Calculated properties

formula  space group  case  method  remark  result
C-type scandia  -  (Al(Sc) + V(O)) complex, lowest-energy structure taken separately for each charge  DD-r2SCAN  not checked against measurements  defect relaxation volume in charge state +2 at EF = E_VBM -5.3 Å3; relaxation volume at charge +2, Fermi level at the bottom of the conduction band -2.7 Å3; biaxial strain coefficient of the defect formation energy ((001) plane, tensile positive), lowest value over all orientations, charge state +2, Fermi energy at the valence-band edge 57 meV/%; max. slope of formation energy vs. (001) biaxial tensile strain across orientational variants of the defect, q = +2, EF = VBM 81 meV/%; strain derivative of the defect formation energy for uniaxial stress along [110] (tensile strain positive), charge state +2, EF at the VBM, minimum over defect orientations -25 meV/%; maximum strain derivative of the defect formation energy over orientations, uniaxial tension along [110], charge state +2, Fermi level at the VBM 80 meV/%
rhombohedral LAO  R-3c  (N(O) + N(O)) complex, lowest-energy structure taken separately for each charge  HSE  rough, as the host's stress is far from linear; depends on the cell's size; not checked against measurements  defect relaxation volume in charge state +4 at EF = E_VBM 19.9 Å3; relaxation volume at charge +4, Fermi level at the bottom of the conduction band 14.1 Å3; ∂E^f/∂ε_biax, (001) plane, tensile ε > 0, q = +4, EF = VBM -265 meV/%; strain derivative of the defect formation energy for uniaxial stress along [100] (tensile strain positive), charge state +4, EF at the VBM, minimum over defect orientations -92 meV/%; maximum strain derivative of the defect formation energy over orientations, uniaxial tension along [100], charge state +4, Fermi level at the VBM -15 meV/%
β-gallium(III) oxide  C2/m  (In(Ga) + Ga(i)) complex, lowest-energy structure taken separately for each charge  HSE  not checked against measurements  defect relaxation volume in charge state +3 at EF = E_VBM 19.3 Å3; relaxation volume at charge +3, Fermi level at the bottom of the conduction band 41.5 Å3; ∂E^f/∂ε_biax, (001) plane, tensile ε > 0, q = +3, EF = VBM -199 meV/%; rate of change of formation energy with axial tensile strain, stress applied along [100] only, charge +3, electron chemical potential at the valence band maximum -85 meV/%
c-silicon  -  (C(Si) + Co(i)) complex, lowest-energy structure taken separately for each charge  DD-r2SCAN  -  Ω_rel at q = 0 -23.9 Å3; min. slope of formation energy vs. (001) biaxial tensile strain across orientational variants of the defect, charge 0 150 meV/%; max. slope of formation energy vs. (001) biaxial tensile strain across orientational variants of the defect, charge 0 262 meV/%; rate of change of the formation energy with uniaxial-stress tensile strain along [110], q = 0, lowest value over orientations 70 meV/%; dE_f/dε for uniaxial stress ∥ [110] (ε > 0 in tension, q = 0, max. over orientations) 142 meV/%
argutite (germania)  -  (F(O) + Ga(Ge)) complex, lowest-energy structure taken separately for each charge  r²SCAN  not checked against measurements  Ω_rel at q = 0 3.6 Å3; slope of the defect formation energy versus biaxial strain in the (001) plane (tensile positive) for charge state 0 -66 meV/%; formation energy change per unit tensile strain under [100] uniaxial stress, defect charge 0 -18 meV/%
hexagonal AlTi2N  P6_3/mmc  B bound to the Ti vacancy, B surrounded by 4 Al and 5 Ti, one Al atom transferred from the Al to the Ti sublattice  r²SCAN  rough, from a coarse k-mesh  defect relaxation volume -7.9 Å3
wurtzite gallium(III) nitride  -  (Cd(Ga) + Ge(Ga)) complex, lowest-energy structure taken separately for each charge  HSE  not checked against measurements  Ω_rel at q = 0 7.0 Å3; slope of the defect formation energy versus biaxial strain in the (001) plane (tensile positive) for charge state 0 -140 meV/%; rate of change of the formation energy with uniaxial-stress tensile strain along [100], q = 0, lowest value over orientations -56 meV/%; dE_f/dε for uniaxial stress ∥ [100] (ε > 0 in tension, q = 0, max. over orientations) -43 meV/%
hexagonal La2O3  P-3m1  interstitial Zr, in the lowest form on its migration path  GGA-PBEsol  a rival form or path lies close; not checked against measurements  defect relaxation volume in charge state +2 at EF = E_VBM 12.8 Å3; relaxation volume at charge +2, Fermi level at the bottom of the conduction band 13.4 Å3
wurtzite AlN  P63mc  C on N's site next to C on N's site, in its lowest form at each charge  DD-r2SCAN  the spin is unsure; not checked against measurements  defect relaxation volume in charge state +2 at EF = E_VBM 11.6 Å3; relaxation volume at charge +2, Fermi level at the bottom of the conduction band 25.7 Å3; ∂E^f/∂ε_biax, (001) plane, tensile ε > 0, q = +2, EF = VBM -73 meV/%; strain derivative of the defect formation energy for uniaxial stress along [100] (tensile strain positive), charge state +2, EF at the VBM, minimum over defect orientations -42 meV/%; maximum strain derivative of the defect formation energy over orientations, uniaxial tension along [100], charge state +2, Fermi level at the VBM 6 meV/%
monoclinic ZrO2  P21/c  N on O's site next to Ti on Zr's site, in its lowest form at each charge  HSE  not checked against measurements  defect relaxation volume in charge state +3 at EF = E_VBM 0.3 Å3; relaxation volume at charge +3, Fermi level at the bottom of the conduction band -1.4 Å3; ∂E^f/∂ε_biax, (001) plane, tensile ε > 0, q = +3, EF = VBM 89 meV/%; rate of change of formation energy with axial tensile strain, stress applied along [100] only, charge +3, electron chemical potential at the valence band maximum 46 meV/%
fcc platinum  -  S(Pt) center  GGA-PBEsol  this method missed its lab check  defect relaxation volume 2.0 Å3; lower bound over defect orientations of the formation energy change per unit tensile biaxial strain in the (111) plane -36 meV/%; (dE_f/dε_∥)_max over orientations, (111) biaxial strain, tension positive -25 meV/%; strain derivative of the defect formation energy under uniaxial tension along [100] -6 meV/%
m-hafnia  -  (Ca(Hf) + Nb(Hf)) complex, lowest-energy structure taken separately for each charge  HSE  not checked against measurements  defect relaxation volume in charge state -2 at EF = E_VBM 6.7 Å3; relaxation volume at charge -2, Fermi level at the bottom of the conduction band 6.5 Å3